- zinc silicon nitride [P3m1]: DFT-PBE (remark: doubtful) static dielectric constant κ 11.1
- Ge2O8SiW [C2]: DFT-PBEsol average distance from the W site to its 4 nearest neighbors 1.869 angstrom
- MgS3Zn2 [Cm], Cm-ordered: DFT-PBEsol (remark: doubtful: it includes the strain energy of another functional's geometry) energy per atom referenced to the Imm2 atomic arrangement 4.357 meV atom⁻¹
- Mo3S2Te6V [Pmm2], biaxially strained by +1.5% in the (010) plane: DFT (LDA) average volume per atom 23.1 Å³/atom